First-principles data

Calculations on Li2PtH6 in Fm-3m (+2.4% biaxial strain in the (001) plane) with optB88-vdW yield a mean atomic volume of 9 Å^3/atom.
With PET-OMAD-S (machine-learned potential), we obtain for tetragonal LaRhGe₃ in #107 a mean atomic volume of 19 Å^3/atom.
Calculations on Y2Ge in R-3m with rev-vdW-DF2 yield a lowest ω_opt(Γ) (< 0 if imaginary) of 130.0 1/cm.
With DFT-r2SCAN, we obtain for monoclinic ordered InBr₀.₆I₀.₄ in #12 a hole effective mass (harmonic mean over directions) of 0.337 m_0 and an ω_max(Γ) of the simulation cell of 92.72 1/cm.
With DFT-PBEsol, we obtain for orthorhombic Be₂Cd₂SeTe₃ in #38 a calculated smallest valence-to-conduction band gap at the same k-point of 1.029 eV.
Calculations on tetragonal TiWCu in #129 with PET-MAD-S 1.6 (machine-learned potential) yield a mean atomic volume of 15 Å^3/atom.
With r2SCAN0, we obtain for tetragonal CuAgZnGeS₄ in #82 (on the lattice of CuAgZnSnS4) a calculated smallest valence-to-conduction band gap at the same k-point of 2.399 eV.
With vdW-DF, we obtain for tetragonal Pd₃Hg in #139 a lowest ω_opt(Γ) (< 0 if imaginary) of 99.43 1/cm.